Simulation summary

r2SCAN+rVV10 gives Ca3In2As4 (space group Pnnm) (at 600 K) a median heat-carrier speed in the least thermally conductive direction of 1.7 km s⁻¹ and a median phonon scattering time for heat-carrying modes in the direction of poorest heat conduction of 4.9 ps.

r2SCAN+rVV10 gives orthorhombic PdSe₂ (at 600 K) a median v_g of heat-carrying phonons along the κ_max direction of 2.0 km s⁻¹ and a median lifetime of heat-carrying phonons along the direction of highest thermal conductivity of 7.2 ps.

r2SCAN+rVV10 predicts that Mn₃PSe₈ (space group #166) (at 600 K) has a median v_g of heat-carrying phonons along the κ_max direction of 2.1 km s⁻¹ and a median lifetime of heat-carrying phonons along the direction of highest thermal conductivity of 11 ps.

r2SCAN gives MgMnMo₂N₄ (space group #13) (at 300 K) a median v_g of heat-carrying phonons along the κ_max direction of 3.3 km s⁻¹ and a median lifetime of heat-carrying phonons along the direction of highest thermal conductivity of 7.0 ps.

r2SCAN predicts that Sr₂YAlS₅ (space group #36) (at 600 K) has a median heat-carrier speed in the least thermally conductive direction of 2.2 km s⁻¹ and a median phonon scattering time for heat-carrying modes in the direction of poorest heat conduction of 7.7 ps.

r2SCAN+U gives AgFeO₄ (space group #2) (at 300 K) a median v_g of heat-carrying phonons along the κ_max direction of 2.5 km s⁻¹ and a median lifetime of heat-carrying phonons along the direction of highest thermal conductivity of 10 ps.

r2SCAN predicts that SmPS (space group #62) (at 600 K) has a median heat-carrier speed in the least thermally conductive direction of 2.0 km s⁻¹ and a median phonon scattering time for heat-carrying modes in the direction of poorest heat conduction of 9.6 ps.

r2SCAN gives YAcO2Se (space group P4mm) (at 300 K) a median v_g of heat-carrying phonons along the κ_max direction of 2.1 km s⁻¹ and a median lifetime of heat-carrying phonons along the direction of highest thermal conductivity of 32 ps.

r2SCAN predicts that NaNbO₂F₂ (space group #14) (at 300 K) has a median heat-carrier speed in the least thermally conductive direction of 1.6 km s⁻¹ and a median phonon scattering time for heat-carrying modes in the direction of poorest heat conduction of 4.4 ps.

r2SCAN+rVV10 predicts that TaO2I (space group Cmcm) (at 600 K) has a median v_g of heat-carrying phonons along the κ_max direction of 4.5 km s⁻¹ and a median lifetime of heat-carrying phonons along the direction of highest thermal conductivity of 2.8 ps.

r2SCAN+U+rVV10 predicts that CrBr3 (space group R-3) (at 600 K) has a median heat-carrier speed in the least thermally conductive direction of 1.2 km s⁻¹ and a median phonon scattering time for heat-carrying modes in the direction of poorest heat conduction of 10 ps.

r2SCAN+rVV10 predicts that Janus SnSeS (space group P3m1) (at 300 K) has a median heat-carrier speed in the least thermally conductive direction of 1.3 km s⁻¹ and a median phonon scattering time for heat-carrying modes in the direction of poorest heat conduction of 90 ps.